DFT-PBEsol gives wurtzite AlN (#186) an elastic constant C33 of 353.3 GPa and an elastic constant C44 of 109.4 GPa. Measurements on it find a C33 of 390 GPa and a C44 of 118 GPa (hexagonal, single crystal, 298 K).
PBE+D3(BJ) predicts that ordered BiSbS$_{1.5}$Te$_{1.5}$ (#160) has an elastic constant C33 of 45.76 GPa, an elastic constant C44 of 25.92 GPa and a Poisson's ratio (Hill average) of 0.249.
rVV10 gives ordered W$_{0.5}$Mo$_{0.5}$S$_2$ (#164) an elastic constant C33 of 57.03 GPa, an elastic constant C44 of 14.06 GPa and a Poisson's ratio (Hill average) of 0.238.
DFT-PBE gives ordered NaMg$_{0.5}$Cd$_{0.5}$ (#194) an elastic constant C33 of 27.05 GPa and an elastic constant C44 of 6.35 GPa.